Formula, System, Method, Remark, Result
unsupported (100) nanosheet comprising 4 cationic layers of orthorhombic Pca21-ZrO2, "polar axis along c, 2 H2O adsorbed on each surface per 26 Å² cell", one-shot HSE06 on r2SCAN+rVV10 orbitals and geometries, not checked against measurements; sensitive to the arrangement of H; the k-mesh can miss a band edge, ionization energy averaged over both surfaces 7.22 eV; E_ea averaged over the two sides 1.35 eV; theoretical band-gap energy (counting any surface states) 5.87 eV
T-phase (P42/nmc) HfO2 (101) film with 5 layers of metal ions and vacuum on both sides, "planes indexed using lattice constants 3.6, 3.6, 5.2 Å, after adsorption of 1 HCl on each face of the 45 Å² cell", r2SCAN+rVV10, not checked against measurements; sensitive to the arrangement of H; the k-mesh can miss a band edge, ionization energy averaged over both surfaces 7.67 eV; E_ea averaged over the two sides 2.90 eV; theoretical band-gap energy (counting any surface states) 4.78 eV
unsupported (011) nanosheet comprising 8 cationic layers of orthorhombic Pca21-Hf0.5Zr0.5O2, "polar axis c, Hf and Zr in alternate planes, at -3% biaxial strain, with 1 × (OH⁻ added on the positive face and H⁺ added on the negative face) per 35 Å² cell", HSE06 on r2SCAN+rVV10 geometries, not checked against measurements; sensitive to the arrangement of H; the k-mesh can miss a band edge, ionization energy at the positive polar face 7.53 eV; ionization energy (IE) at the face with negative polarization charge 6.44 eV; χ (P⁺ surface) 2.50 eV; electron affinity (negative polarization face) 1.42 eV; theoretical band-gap energy (counting any surface states) 5.02 eV